We ran r²SCAN with a full core hole on an O atom (neighbours Zn at 1.91 Å (which has 5 O), In at 2.16 Å (6 O), In at 2.21 Å (6 O), In at 2.26 Å (6 O)) in non-crystalline In-Zn oxide of metal composition In:Zn = 1:1 (quenched structure 4, no defects, broadening of 1 eV, energy axis shifted so the ZnO peak matches experiment) (remark: not checked against measurements; a learned potential made the glass) and found that its σ_peak (O K-edge absorption, 1st of 2 peaks) is 0.91 Mb and its σ_peak (O K-edge, 2nd of 2 peaks) is 0.73 Mb. When an O atom (neighbours Ga at 1.80 Å (which has 4 O), Zn at 1.91 Å (4 O), Zn at 1.95 Å (4 O)) in amorphous oxide with a metal composition of In:Ga:Zn = 1:1:2 (quenched structure 2, no defects, broadening of 1 eV, energy axis shifted so the ZnO peak matches experiment) is calculated with LAK with a full core hole on r²SCAN geometries (remark: not checked against measurements; a learned potential made the glass), the O K-edge peak absorption cross section (single peak) is 0.92 Mb. We ran LAK with a full core hole on r²SCAN geometries on an O atom (of a hydroxyl; neighbours Zn at 2.04 Å (which has 4 O), In at 2.13 Å (5 O), Zn at 2.36 Å (5 O); H at 0.971 Å; 0.97 Å from the defect) at interstitial H (charge +1; as a hydroxyl; nearest metals Zn at 2.4 Å, Zn at 2.5 Å, In at 2.6 Å, Zn at 2.7 Å and Zn at 3.0 Å) in amorphous oxide with a metal composition of In:Ga:Zn = 1:3:2 (broadening = 1 eV, energy calibrated to expt. ZnO peak) (remark: not checked against measurements; a learned potential made the glass) and found that its σ_peak (O K-edge absorption, 1st of 2 peaks) is 1.47 Mb and its σ_peak (O K-edge, 2nd of 2 peaks) is 0.44 Mb. We ran r²SCAN with half a core hole on an O atom (of a hydroxyl; neighbours Zn at 1.99 Å (which has 4 O), In at 2.13 Å (5 O), Zn at 2.41 Å (5 O); H at 1.000 Å; 1.0 Å from the defect) at interstitial H (charge +1; as a hydroxyl; nearest metals Zn at 2.4 Å, Zn at 2.4 Å, In at 2.6 Å, Zn at 2.8 Å and Zn at 2.9 Å) in amorphous oxide with a metal composition of In:Ga:Zn = 3:1:1 (broadening = 1 eV, energy calibrated to expt. ZnO peak) (remark: not checked against measurements; a learned potential made the glass) and found that its σ_peak (O K-edge absorption, 1st of 4 peaks) is 0.64 Mb, its σ_peak (O K-edge, 2nd of 4 peaks) is 1.16 Mb, its O K-edge absorption cross section at the 3rd of 4 peaks is 1.25 Mb and its maximum cross-section of the 4th of 4 peaks in the O K-edge absorption spectrum is 0.51 Mb. We ran LAK with a full core hole on r²SCAN geometries on an O atom (neighbours Ga at 1.87 Å (which has 4 O), Ga at 2.04 Å (4 O), In at 2.16 Å (4 O); 1.81 Å from the defect) at an O vacancy (charge +2; the missing O was bonded to 3 In and 1 Ga; nearest metals Ga at 2.1 Å, In at 2.3 Å, In at 2.6 Å, In at 2.6 Å and Ga at 3.3 Å) in low-density a-InGaZnO4 (ρ = 5.53 g/cm³) (broadening = 1 eV, energy calibrated to expt. ZnO peak) (remark: not checked against measurements; a learned potential made the glass; includes a lasting rearrangement of the glass) and found that its σ_peak (O K-edge absorption, 1st of 3 peaks) is 1.48 Mb, its σ_peak (O K-edge, 2nd of 3 peaks) is 0.75 Mb and its O K-edge absorption cross section at the 3rd of 3 peaks is 0.44 Mb. When an O atom (neighbours Ga at 1.84 Å (which has 4 O), Zn at 1.93 Å (4 O), Zn at 1.97 Å (4 O), Zn at 2.39 Å (5 O)) in amorphous oxide with a metal composition of In:Ga:Zn = 1:3:6 (quenched structure 1, no defects, broadening of 1 eV, energy axis shifted so the ZnO peak matches experiment) is calculated with r²SCAN with half a core hole (remark: not checked against measurements; a learned potential made the glass), the σ_peak (O K-edge absorption, 1st of 2 peaks) is 1.18 Mb and the σ_peak (O K-edge, 2nd of 2 peaks) is 1.10 Mb. When an O atom (neighbours In at 2.12 Å (which has 5 O), In at 2.15 Å (5 O), In at 2.20 Å (5 O), In at 2.27 Å (6 O)) in non-crystalline In-Ga oxide of metal composition In:Ga = 3:1 (quenched structure 4, no defects, broadening of 1 eV, energy axis shifted so the ZnO peak matches experiment) is calculated with r²SCAN with a full core hole (remark: not checked against measurements; a learned potential made the glass), the σ_peak (O K-edge absorption, 1st of 3 peaks) is 1.17 Mb, the σ_peak (O K-edge, 2nd of 3 peaks) is 0.77 Mb and the O K-edge absorption cross section at the 3rd of 3 peaks is 0.77 Mb. When an O atom (of a hydroxyl; neighbours In at 2.18 Å (which has 5 O), In at 2.19 Å (5 O), In at 2.29 Å (7 O); H at 1.001 Å; 1.0 Å from the defect) at interstitial H (charge +1; as a hydroxyl; nearest metals In at 2.5 Å, In at 2.5 Å, In at 2.7 Å, In at 2.8 Å and In at 2.9 Å) in a-In2O3 (broadening = 1 eV, energy calibrated to expt. ZnO peak) is calculated with r²SCAN with a full core hole (remark: not checked against measurements; a learned potential made the glass), the σ_peak (O K-edge absorption, 1st of 2 peaks) is 0.83 Mb and the σ_peak (O K-edge, 2nd of 2 peaks) is 1.28 Mb. We ran r²SCAN with half a core hole on an O atom (neighbours In at 2.08 Å (which has 6 O), In at 2.10 Å (5 O), In at 2.10 Å (5 O)) in amorphous In-Ga-Zn oxide (In:Ga:Zn = 3:1:2) (defect-free, quenched sample 4, 1 eV broadening, energy scale calibrated to ZnO's measured peak) (remark: not checked against measurements; a learned potential made the glass) and found that its σ_peak (O K-edge absorption, 1st of 3 peaks) is 0.79 Mb, its σ_peak (O K-edge, 2nd of 3 peaks) is 0.61 Mb and its O K-edge absorption cross section at the 3rd of 3 peaks is 1.06 Mb. We ran r²SCAN with half a core hole on an O atom (of a hydroxyl; neighbours In at 2.09 Å (which has 6 O), In at 2.15 Å (6 O); H at 1.002 Å; 1.0 Å from the defect) at interstitial H (charge +1; as a hydroxyl; nearest metals In at 2.5 Å, In at 2.5 Å, In at 3.0 Å, In at 3.0 Å and In at 3.0 Å) in amorphous oxide with a metal composition of In:Ga:Zn = 5:1:3 (broadening = 1 eV, energy calibrated to expt. ZnO peak) (remark: not checked against measurements; a learned potential made the glass) and found that its σ_peak (O K-edge absorption, 1st of 2 peaks) is 0.72 Mb and its σ_peak (O K-edge, 2nd of 2 peaks) is 1.60 Mb. We ran r²SCAN with a full core hole on an O atom (of a hydroxyl; neighbours Zn at 1.89 Å (which has 4 O), Zn at 1.93 Å (4 O); H at 0.977 Å; 0.98 Å from the defect) at interstitial H (charge +1; as a hydroxyl; nearest metals Zn at 2.4 Å, Zn at 2.5 Å, Zn at 2.6 Å, In at 2.8 Å and In at 3.6 Å) in amorphous oxide with a metal composition of In:Ga:Zn = 4:2:3 (broadening = 1 eV, energy calibrated to expt. ZnO peak) (remark: not checked against measurements; a learned potential made the glass; includes a lasting rearrangement of the glass) and found that its σ_peak (O K-edge absorption, 1st of 2 peaks) is 1.41 Mb and its σ_peak (O K-edge, 2nd of 2 peaks) is 0.48 Mb. When an O atom (neighbours Ga at 1.84 Å (which has 4 O), Ga at 1.87 Å (4 O), Ga at 2.08 Å (5 O); 3.33 Å from the defect) at an O vacancy (charge +2; the missing O was bonded to 3 Ga; nearest metals Ga at 2.2 Å, Ga at 2.3 Å, Ga at 2.7 Å, Ga at 3.3 Å and Ga at 3.8 Å) in a-Ga2O3 (broadening = 1 eV, energy calibrated to expt. ZnO peak) is calculated with LAK with a full core hole on r²SCAN geometries (remark: not checked against measurements; a learned potential made the glass), the σ_peak (O K-edge absorption, 1st of 2 peaks) is 1.27 Mb and the σ_peak (O K-edge, 2nd of 2 peaks) is 0.68 Mb.